Computed values

The (112̄0) face of Zr₂TaSiC₄ (P3m1) (film 5.1 angstroms in thickness) was studied in r2SCAN, where its surface energy equals 1.72 J/m².
The (110) face of MgZrCo₂ (Fm3̄m) (film 6.5 angstroms in thickness) was studied in r2SCAN, where its surface energy equals 2.10 J/m².
The (001) face of Ta₃Al (Cmcm) (film 9.3 angstroms in thickness) was studied in LDA (remark: doubtful: it includes the strain energy of another functional's geometry), where its surface energy equals 2.52 J/m².
Within MACE-MPA-0 (machine-learned potential), the (100) face of HfRhNiZn (I4̄m2) (film 10.1 angstroms in thickness) is found to have a surface energy of 1.60 J/m².
The (10-10) surface of Pd2NiAu (R-3m) (5.6 Å film) was studied in PBEsol, where its surface energy equals 1.71 J/m².
Within PBEsol+D3(BJ), the (100) face of Ga₃AlBAs₅ (Imm2) (film 7.7 angstroms in thickness) (remark: doubtful: it includes the strain energy of another functional's geometry) is found to have a surface energy of 1.02 J/m².
The (100) surface of NiZrGeAs (P4/nmm) (7.4 Å film) was studied in MACE-MPA-0 (machine-learned potential), where its surface energy equals 1.39 J/m².
The (100) face of ordered Cd₀.₄Zn₀.₆S₀.₂Se₀.₈ (C2) (film 4.6 angstroms in thickness) was studied in r2SCAN+D4 (remark: doubtful: it includes the strain energy of another functional's geometry), where its surface energy equals 0.72 J/m².
The (110) face of Sc₂NiAl (P4/mmm) (film 9.1 angstroms in thickness) was studied in LDA (remark: doubtful: it includes the strain energy of another functional's geometry), where its surface energy equals 1.60 J/m².
Within HISS, the (101̄0) face of Cs₂SrMnBr₆ (P3̄m1) (film 6.7 angstroms in thickness) (remark: doubtful: it includes the strain energy of another functional's geometry) is found to have a surface energy of 0.07 J/m².
The (100) face of Sr₄PbSe₅ (I4/m) (film 19.6 angstroms in thickness) was studied in r2SCAN+rVV10, where its surface energy equals 0.62 J/m².
The (010) surface of InGaBP3 (Cm) (3.7 Å film) was studied in HSE06, where its surface energy equals 0.54 J/m².